Computed values

Calculations on Bi3SbI12 in R3, #146 with PBE+D3(BJ) yield an enthalpy of mixing ΔH_mix from the R-3 end members BiI3 and SbI3 of 0.342 meV per atom.